Calculated properties

α-quartz SiO2(0001) with 9.7 geminal silanols per nm², after replacing 0.7 OH per nm² by Cl, 1.44 nm² cell by r2SCAN+rVV10 -> highest occupied level of the slab (relative to vacuum) -8.18 eV, lowest unoccupied level of the slab (relative to vacuum) -1.89 eV
polar orthorhombic (Pca21) Hf0.5Zr0.5O2 with Ge on 6.25% of the cation sites, stress-free, one quasi-random Hf15Zr15Ge2O64 cell by hybrid DFT (HSE06) (remark: not checked against measurements) -> mean optical permittivity 4.50
Co1 Si2, (113) surface, CaF₂ structure, non-reconstructed, cut off-axis from (111), complete Si–Co–Si sandwich atop each terrace, step-edge termination with the third lowest PBEsol energy midway between the Si-rich and Co-rich limits, fewest neighbors on Co (4), 1 fewer Si per edge repeat than bulk and terraces account for by RPBE on rescaled PBEsol geometries (remark: not checked against measurements) -> work function 3.97 eV
wurtzite GaN with Be on 25% of the cation sites and Sn on 25% of the cation sites, stress-free, one quasi-random Ga24Be12Sn12N48 cell by r2SCAN+rVV10 (remark: not checked against measurements) -> longitudinal sound speed along c at open circuit 7.60 km/s
clean (110) surface of NiAl, surface Ni atom (bonded to 6 Al and 4 Ni, and to Cl of the adsorbate; 0.2 Å below the adsorbate-free surface's top heavy atom; one of 2 alike) beside reacted Si2Cl6 (split into Cl5Si2 (on Ni) and Cl (on Al and Ni)), θ = 1.08 nm⁻² by r2SCAN on r2SCAN+rVV10 geometries (remark: other products may be lower) -> Bader charge of Ni (ground state) -1.39 e, Bader charge of Ni (with the core hole, counting its charge) -0.61 e
4H-SiC, Vac_Si center, 4H polytype, charge -1, spin 3/2, on the hexagonal site of Si, about C3v symmetry, nucleus: Si with 4 C at 1.84 to 1.90 Å, 1.84 Å from the atom with the most spin, mean of 3 alike by hybrid DFT (HSE06) -> net spin on the atom (in its Voronoi cell) 0.008 electrons, net s spin on the atom (in its PAW sphere) -0.003 electrons, net p spin on the atom (in its PAW sphere) -0.006 electrons, net d spin on the atom (in its PAW sphere) 0.009 electrons
gaseous Ga(OMe), name: methoxogallium by ωB97X-D3(BJ) -> zero-point energy 1.107 eV, lowest harmonic wavenumber 31 cm-1, highest harmonic wavenumber 3082 cm-1
gas-phase reaction WO2Cl2 → WO2Cl + Cl by ωB97M(2)//PBE0-D3(BJ) -> bond dissociation enthalpy at 298 K 447.8 kJ/mol
bare Ru(0001) versus amorphous SiO2 with 4.1 OH per nm², initial uptake of bis(cyclopentadienyl)ruthenium after the inhibitor acetic acid (100 Pa; a full layer wherever it stays), precursor at 10 Pa by transition-state theory on optB88-vdW//r2SCAN+rVV10 (no better than guessing on published processes) (remark: r2SCAN+rVV10 missed its lab check on sticking probabilities; first steps on ideal surfaces, not a film's selectivity; one patch of a glass that a learned potential made; the slab has a lower form; this approach missed its lab check on selectivity; uptake on Ru(0001) may be too low; uptake on SiO2 may be too high) -> log10 of the uptake rate on Ru(0001) over that on SiO2 (150 °C) -39.3
amorphous In-Ga-Zn oxide (In:Ga:Zn = 1:3:2), O atom (bonded to 1 In and 2 Ga; 2.87 Å from the defect) at an O vacancy (charge +2; the missing O was bonded to 2 In and 1 Ga; nearest metals Ga at 2.0 Å, Ga at 2.4 Å, In at 2.4 Å, In at 3.0 Å and Ga at 3.0 Å) by HSE06 on r2SCAN geometries (remark: such values missed their lab check; a learned potential made the glass; includes a lasting rearrangement of the glass) -> quadrupole coupling C_Q of ¹⁷O 5.08 MHz
Si-terminated IrSi(011) slab (axes b < a < c) carrying adsorbed N2 by RPBE//rev-vdW-DF2 (remark: the same calculation in rev-vdW-DF2 missed its lab check) -> adsorption energy (negative if bound) 0.05 eV, formation energy (against NH3(g) and H2(g)) 1.66 eV
the gas-phase dissociative electron attachment e⁻ + CF2I → CFI + F⁻ by B2GP-PLYP-D3(BJ)//ωB97X-D3(BJ) (remark: not checked against measurements) -> thermochemical threshold energy at 0 K 0.82 eV
ZnInGaO4 in R3m, B on Zn's site, ordered model, charge +1, no free-carrier scattering, 1e20 defects/cm³, averaged over directions by r2SCAN + T-matrix and Boltzmann transport (remark: this method missed its lab check on dopants that give free carriers; the real, disordered material conducts heat much less well) -> lattice thermal conductivity at 300 K (with only the defect's mass change) 23.2 W/(m K)
a single Cu adatom on two layers of pseudomorphic Cu on Ir(111) by transition-state theory on PBEsol with r2SCAN+rVV10's prefactor (remark: not checked against measurements; the added element's arrangement is assumed; the prefactor is assumed, and may be tenfold off) -> rate per path of exchange with a surface atom (25 °C) 140000 s⁻¹, rate per path of exchange with a surface atom (100 °C) 4e+06 s⁻¹, rate per path of exchange with a surface atom (250 °C) 1.8e+08 s⁻¹, rate per path of exchange with a surface atom (400 °C) 1.5e+09 s⁻¹
rearranged form of amorphous HfO2 with F, after adsorbing 1.7 HF per nm², removal of one surface atom as H2O(g), 1.20 nm² cell by HSE06//r2SCAN+rVV10 (remark: not checked against measurements; a rebuilt layer, which a real surface needn't reach; an upper bound; one patch of a glass that a learned potential made) -> removal energy (at the easiest site found, with any ligands taken from the surface) 1.11 eV
reaction Cu(dmap)* + H* → Cu* + Hdmap* on Cu(111), Hdmap: 1-dimethylamino-2-propanol, dmap: 1-dimethylamino-2-propoxide by harmonic transition-state theory on RPBE//rev-vdW-DF2 (remark: the saddle is only one stage's, and another may be higher; DFT didn't follow the whole path) -> log10 of the forward rate constant in s⁻¹ (200 °C, per site at unit coverages) 8.2, log10 of the forward rate constant in s⁻¹ (300 °C, per site at unit coverages) 9.2, log10 of the forward rate constant in s⁻¹ (400 °C, per site at unit coverages) 9.9, log10 of the backward rate constant in s⁻¹ (300 °C, per site at unit coverages) 12.4
O vacancy in the vicinity of the a-InGaZnO4/a-SiO2 interface, 1.2 Å from interface 2 in a-InGaZnO4, coordinated by 3 In by hybrid DFT (HSE06) (remark: one site in one model; one charge is only metastable; the glass itself may hold the carrier; not converged with the cell's size; an unsure charge correction; this method missed its lab check) -> transition level above valence band of amorphous InGaZnO4 (0/-2) 3.05 eV, transition level below conduction band of amorphous InGaZnO4 (0/-2) -0.43 eV, transition level above valence band of amorphous SiO2 (0/-2) 4.21 eV, transition level below conduction band of amorphous SiO2 (0/-2) 3.26 eV
orthorhombic Al6 Re1 in Cmcm, Vac_Al center, crystallographic position 8g, occupied by Al in the ideal crystal by LAK + defect scattering theory (remark: not checked against measurements; only the initial slope, as a whole at.% may add far less; may not be converged with the cell's size) -> residual resistivity in the dilute limit (averaged over directions) 47.4 μΩ cm per at.%
scandium–gold neutral-atom pair in isolation, zero of energy at infinitely separated atoms, lowest electronic state obtained by scalar-relativistic LDA (remark: not checked against measurements) -> interaction energy (0.7 Å apart) 700.6 eV, interaction energy (0.8 Å apart) 408.5 eV, interaction energy (0.9 Å apart) 245.8 eV, interaction energy (1 Å apart) 151.6 eV, interaction energy (1.1 Å apart) 94.66 eV, interaction energy (1.2 Å apart) 59.24 eV
gas-phase dissociation TaCl4(OtBu) → TaCl3(OtBu) + Cl by r2SCAN-D4//ωB97X-D3(BJ) (remark: not checked against measurements) -> bond dissociation energy at 0 K 4.03 eV
dissociation of gaseous PCl2⁺ into PCl and Cl⁺ by ωB97M-V//ωB97X-D3(BJ) (remark: not checked against measurements) -> dissociation energy at 0 K 7.89 eV
gaseous Ni(CO)3, name: tricarbonylnickel by binary-encounter-Bethe (BEB) theory on Hartree-Fock orbitals with an ωB97M-V threshold (remark: not checked against measurements; its ionization threshold is unsure; Hartree-Fock's electronic state may differ from DFT's) -> electron-impact ionization rate coefficient (Maxwellian electrons, kT = 2 eV) 2.6e-16 m³/s, electron-impact ionization rate coefficient (Maxwellian electrons, kT = 3 eV) 1.6e-15 m³/s, electron-impact ionization rate coefficient (Maxwellian electrons, kT = 5 eV) 9.8e-15 m³/s, electron-impact ionization rate coefficient (Maxwellian electrons, kT = 10 eV) 5.5e-14 m³/s
a-In-Zn-O (cation ratio In:Zn = 1:1), O atom (bonded to 3 In and 1 Zn; 2.72 Å from the defect) at an O vacancy holding one H (charge +1; as H on metal; the missing O was bonded to 1 In and 3 Zn; nearest metals Zn at 1.7 Å, In at 2.2 Å, Zn at 2.4 Å, Zn at 2.5 Å and In at 3.3 Å) by DFT (r2SCAN) (remark: not checked against measurements; a learned potential made the glass; without the cell's charged background, about 0.2 eV higher per unit of positive charge; with the core hole its sign may differ) -> initial-state O 1s binding-energy shift (relative to its element's mean in the defect-free film) 0.47 eV, initial-state O 1s binding-energy shift (relative to the same atom without the defect) -0.06 eV
aqueous cleavage of the As-O bond of As(OH)2-OAs(OH)2 (a cluster model of the native oxide of a III-V compound of As) by OH⁻, 3 further explicit waters, etchant at 1 mol/L, a second alternative to the lowest path found, dissociative path by ωB97M-V/C-PCM//B3LYP-D4 (remark: this method missed its lab check; rough, as a constrained structure stands in for a saddle) -> Gibbs energy barrier at 25 °C (largest rise from the reactants or any minimum reached first) 72.5 kJ/mol